Calculated properties

(010)-oriented CrB-type yttrium monosilicide surface in Cmcm, orthorhombic; r²SCAN; surface energy: 1.09 J/m2
ditellurium pentoxide in P2_1, monoclinic; r2SCAN, from the elastic constants; longitudinal sound speed of a polycrystal: 4.48 km/s; shear sound speed of a polycrystal: 2.83 km/s; Debye temperature from the elastic constants: 356 K
Mg2Ga2S5 in P-3m1, trigonal; r2SCAN+rVV10; net magnetic moment: 0.00 μB/atom
Ca5As3 in P6_3/mcm, hexagonal; r2SCAN+rVV10; formation energy: -1.33 eV/atom
MnWO4 in P2/c, temperature: 1600; PET-OMat; difference between the largest and the smallest expansion along the cell's axes, from 300 K to 1600 K, in dynamics under a universal potential: 6.8 10⁻⁶/K
FeSi4P4 in P1, triclinic, temperature: 900, carriers: holes, doping: 19; r²SCAN; mobility of holes at 900 K by AMSET along the second-best axis: 6 cm²/(V s); share of polar phonons in the pure crystal's scattering of holes at 900 K: 86 %; rate at which polar phonons scatter holes in the pure crystal at 900 K: 90.7 per ps; mobility with 10¹⁹ holes per cm³ at 900 K by AMSET: 5 cm²/(V s); conductivity with 10¹⁹ holes per cm³ at 900 K by AMSET: 8 S/cm; peak power factor with holes at 900 K by AMSET along the best axis: 40.1 μW/(cm K²)
spinel nickel germanate, temperature: 300, grain: 50; PBEsol (remark: without scattering by spins); lattice thermal conductivity in its best direction at 300 K by the Boltzmann equation in PBEsol: 31.29 W/(m K); mean lattice thermal conductivity with one isotope of each element at 300 K by the Boltzmann equation in PBEsol: 32.20 W/(m K); lattice thermal conductivity along a at 300 K by the Boltzmann equation in PBEsol: 31.29 W/(m K); lattice thermal conductivity along b at 300 K by the Boltzmann equation in PBEsol: 31.29 W/(m K); lattice thermal conductivity along c at 300 K by the Boltzmann equation in PBEsol: 31.29 W/(m K)
HgCd2S3 in Cmc2_1, orthorhombic; r²SCAN; net magnetic moment: 0.00 μB/atom
CdO in Fm-3m; r²SCAN; density: 8.18 g/cm³; energy above competing phases: -339 meV/atom; cohesive energy: 3.21 eV/atom; vs experimental value: density = 8150 kg/m³ (cubic, 298 K), cohesive energy = 3.2 eV per atom (rocksalt)
Li3Pd4Sb in I4/mmm, tetragonal; r2SCAN+rVV10; net magnetic moment: 0.00 μB/atom
GdMn3V4O12 in Im-3, cubic; r2SCAN+U; volume: 10.3 Å³/atom
Ba4FeTaO8 in Cmmm, orthorhombic; r2SCAN+U (remark: without scattering by spins); lattice thermal conductivity along a at 300 K by the Boltzmann equation in r2SCAN+U: 4.96 W/(m K); lattice thermal conductivity along b at 300 K by the Boltzmann equation in r2SCAN+U: 3.54 W/(m K); lattice thermal conductivity along c at 300 K by the Boltzmann equation in r2SCAN+U: 4.71 W/(m K); lattice thermal conductivity in its best direction at 300 K by the Boltzmann equation in r2SCAN+U: 4.96 W/(m K); mean lattice thermal conductivity with one isotope of each element at 300 K by the Boltzmann equation in r2SCAN+U: 4.42 W/(m K)
WSiO5 in C2/c, monoclinic; HSE06; net magnetic moment: 0.00 μB/atom
(011)-oriented KU2P3O14 surface in Pbcn, orthorhombic; r²SCAN; surface energy: 0.67 J/m2
K2SiAs2 in Ibam, orthorhombic; TASK; theoretical excess of the least direct gap over the band gap in TASK: 0.25 eV
Al2GeO4 in Ama2, gap: HSE06, wavelength: 589, thickness: 500; r²SCAN; theoretical Kane energy of the transition across the least direct gap: 2.04 eV